Computed values

[GFN1-xTB (tight binding)] monoclinic GaAlIn₄N₆ [Pm], uniaxial strain ∥ [100]: +2%, transverse dimensions constant: strain energy = 2.523 meV per atom, uniaxial stress (tension positive) = 2.573 GPa